- Ba2SnSb2 [Cmc21]: r2SCAN+rVV10 ΔE_f -1.0 eV per atom
- Mg2TaPd9 intermetallic [P4/mmm]: r²SCAN ΔE_f -0.5 eV per atom